Simulation summary

When the adsorbed product of the step MoOCl4 → MoOCl3* + Cl* on pristine Pt(111) (coverage 0.94 per nm²) is calculated with r2SCAN on r2SCAN+rVV10 geometries (remark: the program warned about the relaxation's electronic state; the product may have lower forms), the Φ (with adsorbate) is 5.95 eV.

We ran r2SCAN on r2SCAN+rVV10 geometries on reacted (benzene)(1,3-cyclohexadiene)ruthenium (split into C6H8Ru (on O and Ru) and C6H6 (with no bond to the surface)) on Ru(0001), with a quarter layer of O in hcp hollows (2×2) (coverage 0.99 per nm²) (remark: other products may be lower) and found that its Φ (with adsorbate) is 3.88 eV.

When intact adsorbed Ti(NMe2)4 on bare Cu(111) (coverage 0.67 per nm²) is calculated with r2SCAN on r2SCAN+rVV10 geometries, the Φ (with adsorbate) is 3.42 eV.

We ran r2SCAN on r2SCAN+rVV10 geometries on reacted AlHMe2 (split into C2H6Al (on Si and Ti) and H (on Si and Ti)) on bare TiSi₂ (001) substrate (C54 phase) (coverage 0.64 per nm²) (remark: the thin slab distorts; the surface is metastable, as it has a lower form; other products may be lower) and found that its Φ (with adsorbate) is 3.59 eV.

We ran r2SCAN on r2SCAN+rVV10 geometries on the adsorbed product of the step GaMe3 → GaMe2* + Me* on bare TiN(100) (coverage 0.86 per nm²) (remark: the program warned about the relaxation's electronic state; the product may have lower forms) and found that its Φ (with adsorbate) is 3.49 eV.

When reacted HfCl4 (split into Cl3Hf (on O and W) and Cl (on W)) on W(110) slab with a p(2×1) array of O adatoms in threefold-coordinated hollows (½ monolayer) (coverage 0.88 per nm²) is calculated with r2SCAN on r2SCAN+rVV10 geometries (remark: other products may be lower), the Φ (with adsorbate) is 5.24 eV.